Computed values

## CaScSb (space group I4/mmm), (100) surface, 6.7 Å film
DFT-PBEsol results
computed electronic band gap: 0.0 eV

## rhombohedral Bi2SbTe(10-10) surface (space group R-3m, #166), t_film = 8.0 Å
HSEsol results
computed electronic band gap: 0.0 eV

## tetragonal Ga3Ni2Ru (space group P4/mmm, #123)
DFT-r2SCAN results
a-axis length: 2.999 Å
c-axis lattice parameter: 8.342 Å
density ρ: 9.461 g/cc
avg. NN distance rNN: 2.525 Å
smallest interatomic separation: 2.497 Å

## trigonal MoW2TaP4 (space group P3m1, #156), Sb_P (next to 3 Mo and 3 W), site fraction 1/16
DFT-HSE06 results
electronic density of states near the Fermi level (within about 0.4 eV): 0.335 states/eV per atom

## tetragonal distrontium stannate (Sr2SnO4) (space group P42/ncm, #138), Y_Sr, site fraction 1/8
GAM results
remark: doubtful: it includes the strain energy of another functional's geometry
ΔE_sub: 0.0 eV

## tetragonal Cu2AuSiS4 (space group I-42m, #121), v_Si⁰, 32-atom host supercell, chemical potentials taken from the elemental phases
PET-OMat-S (machine-learned potential) results
formation enthalpy: 3.7 eV

## Tl2MnSnTe4 (space group I-42m), (100) surface, 12.6 Å film
DFT-r2SCAN results
remark: not the ground state
highest spin magnetic moment among all atomic sites: 4.535 Bohr magnetons

## monoclinic SnPbSSe (space group P21/m, #11), Pb_i⁰, 32-atom host supercell, chemical potentials taken from the elemental phases
r²SCAN+rVV10 results
remark: doubtful: it includes the strain energy of another functional's geometry
formation enthalpy: 1.9 eV